DFT results

ZnSe (F-43m) with In on 6.25% of the Zn sites (1.4×10²¹ cm⁻³), periodic array of neutral dopants, at the undoped r2SCAN lattice, no spin-orbit coupling by r²SCAN (remark: not checked against measurements; its carriers are neither clearly free nor bound) => CBM weight on In 16 %, CB edge exchange splitting (minority spin minus majority spin) 0.158 eV